Q: What does PBEsol give for Ga<sub>2</sub>In<sub>2</sub>BSb<sub>5</sub> in I-4m2?
A: The formation energy per atom is 0.1 eV per atom.